crystal & space group & case & theory & remark & result \\
\hline
Hf$_2$Se$_3$Te & P2$_1$/m, no. 11 & - & LDA & - & calculated E$_{LUMO}$ − E$_{HOMO}$ 0.000 eV \\
rutile germanium dioxide & P4$_2$/mnm, no. 136 & neutral oxygen self-interstitial, simulation box of 48 atoms & r2SCAN & - & maximum host-atom displacement 0.587 Å \\
(0001)-oriented nickel disilicide surface & P$\bar{3}$m1, no. 164 & 21.2 Å thick film & PBEsol & - & near-Fermi-level density of states (DOS, window half-width ≈ 0.2 eV) 0.433 states/eV per atom \\
chalcopyrite AgInSe2 & I-42d & (110) surface, 13.1 Å film & r2SCAN & - & average nearest-neighbor distance 2.583 Å; film thickness (nucleus to nucleus) 11.87 Å; separation of the closest pair of atoms 2.494 Å \\
Mn2ZrSnO6 & R3 & - & PBEsol & - & cell parameter a 5.349 Å; c-axis lattice parameter 14.28 Å \\
PtPdGeSi & Pmc21 & - & revPBE & doubtful: it includes the strain energy of another functional's geometry & ΔH$_f$ -0.4 eV/atom \\
(110)-oriented MnFeNi surface & I4mm, no. 107 & 8.6 Å thick film & r2SCAN+rVV10 & doubtful & work function Φ 4.5 eV \\
Zr6FeTeS & P-6 & - & MACE-MPA-0 (machine-learned potential) & - & polycrystalline shear modulus in the Voigt-Reuss-Hill approximation 50.43 GPa; VRH-averaged elastic modulus E 133.0 GPa; ω$_{max}$(Γ) of the simulation cell 260.8 1/cm; E$_{mix}$ (ref. Zr$_6$FeTe$_2$ and Zr$_6$FeS$_2$, both P$\bar{6}$2m) -11.16 meV atom⁻¹; Poisson's ratio ν$_H$ in the Hill approximation 0.319; isotropic aggregate V$_P$ 5.175 km/s \\